Computed values

GGA-PBEsol gives Mn₃Co₅ in Pmm2 (+4.5% biaxial strain in the (001) plane, other dimensions held) (remark: doubtful) a net magnetic moment μ of 0.4 Bohr magnetons per atom.
LDA gives Ta₂V₃W in R-3m (+1% biaxial strain in the (11-20) plane) (remark: doubtful: the average over energy may be far from the value at the Fermi level itself, and can even change the other way) an average DOS within approximately ±0.2 eV of the Fermi level of 0.540 states/eV per atom.
rVV10 gives Kr in Im-3m (at 2 GPa) an average volume per atom of 35 Å^3/atom.
GGA-PBEsol gives Cs2LiMnH6 in P-3m1 a ΔEf of -0.2 eV per atom.
In experiments on ZnAl2Se4 (I-4), the band gap is 3.68 eV (single crystal, 10 K, direct, from A exciton series limit, E||c, excitonic reflection spectra). HSE06+D3 gives ZnAl₂Se₄ in R-3m a theoretical direct band gap of 2.143 eV and a hole effective mass (harmonic mean over directions) of 0.653 mₑ.
PET-MAD-S 1.6 (machine-learned potential) gives Hg₂NBr in P6₃/mmc an average volume per atom of 27 Å^3/atom.
MACE-MPA-0 (machine-learned potential) gives Au₆In₅ in C2/m a Hill shear modulus of 11.10 GPa, a VRH-averaged elastic modulus E of 31.43 GPa, a Poisson's ratio (Voigt–Reuss–Hill average) of 0.416, a speed of sound (longitudinal, polycrystalline) of 2.534 km s⁻¹, a vt (polycrystal) of 0.959 km s⁻¹ and a Debye temperature from elastic constants of 115.7 K.
GGA-PBEsol gives MoRu₅ in Cmmm an average volume per atom of 14 Å^3/atom.
LDA gives Ba₂Pd₂Al in Fdd2 (remark: doubtful: it includes the strain energy of another functional's geometry) a ΔEf of -0.6 eV per atom.
MS0 gives Ge5S4Se6 in P3m1 (remark: doubtful: it includes the strain energy of another functional's geometry) a ΔEf of -0.1 eV per atom.
MACE-MPA-0 (machine-learned potential) predicts that Pd₂Pt₇AuAg in Cm (+1% biaxial strain in the (010) plane, other dimensions held) has a strain energy of 3.894 meV/atom and a ⟨σ∥⟩ (tension positive) of 3.821 GPa.
r²SCAN+rVV10 gives Ti₅Ni₆Al in Immm (on the lattice of Ti5Ru6Al) an average DOS within approximately ±0.4 eV of the Fermi level of 0.925 states/eV per atom.
GGA-PBEsol predicts that MgZrNi4 in F-43m has a bulk modulus B0 of 169 GPa.
HSE predicts that Ti₂Ru₇ in Fmmm has a theoretical bandgap energy of 0.0 eV.
r²SCAN+D3(BJ) predicts that Zr₂NbSe₂Te₄ in P3m1 has an average DOS within approximately ±0.2 eV of the Fermi level of 0.406 states/eV per atom.
HSE gives PoSe₂ in R-3m a theoretical direct band gap of 0.826 eV.
HSEsol predicts that ScZrNi₄Al₂ in P-6m2 has an average DOS within approximately ±0.2 eV of the Fermi level of 0.587 states/eV per atom, a Hill shear modulus of 49.22 GPa, a VRH-averaged elastic modulus E of 133.2 GPa, a C11 of 229.9 GPa, a C12 of 124.4 GPa and a C13 of 109.8 GPa.
rMS-RPBEl predicts that MgCdS2 in P3m1 (on the lattice of MgZnS2) has a theoretical direct band gap of 2.704 eV.
MACE-MPA-0 (machine-learned potential) gives Zn₂GeVAs₄ in I-42m (remark: not the ground state; without LO-TO splitting) a highest Γ-point phonon frequency of 275 1/cm.
GGA-PBEsol predicts that TaV₅Nb in P-1 (at 20 GPa) has an average DOS within approximately ±0.4 eV of the Fermi level of 1.341 states/eV per atom.
GGA-PBEsol predicts that Ba₃CaTi₄O₁₀ in I4/mmm has a ΔEf of -3.0 eV per atom.
GGA-PBEsol gives Co2AlInO8 in P-1 (spins ferromagnetic) an average DOS within approximately ±0.4 eV of the Fermi level of 0.527 states/eV per atom, a spin polarization around the Fermi energy of -53.85 % and a highest spin magnetic moment among all atomic sites of 0.951 μ_B.
SOGGA11 gives TaTiVZrS₈ in P2/m a net magnetic moment μ of 0.1 Bohr magnetons per atom.
PBEsol+U predicts that Tl₄MnSnF₁₂ in R-3m (at 8 GPa) has a highest spin magnetic moment among all atomic sites of 2.929 μ_B.
r²SCAN gives PbIn₂O₄ in Fd-3m an average volume per atom of 15 Å^3/atom.
GGA-PBEsol gives SrCoCuZn in R3m (on the lattice of SrPdCuZn) a speed of sound (longitudinal, polycrystalline) of 3.696 km s⁻¹, a vt (polycrystal) of 2.108 km s⁻¹ and a Debye temperature from elastic constants of 253.4 K.
PET-MAD-S 1.6 (machine-learned potential) gives Hf₆SnBi₂ in P-62c an average volume per atom of 23 Å^3/atom.
GGA-PBEsol gives Pt₅SnSb in P4/mmm a ΔEf of -0.3 eV per atom.
r²SCAN+rVV10 gives In7GaSe5S3 in P3m1 (remark: doubtful: it includes the strain energy of another functional's geometry) a ΔEf of -0.7 eV per atom.
r²SCAN gives Y₄Au₃Zn in P4/mmm (-3% biaxial strain in the (001) plane, other dimensions held) a theoretical bandgap energy of 0.0 eV.
GGA-PBEsol gives Y₄CSeS in Imma a ΔEf of -1.3 eV per atom.
mBEEF gives Zr6SnBi2 in P-62m an average volume per atom of 23 Å^3/atom.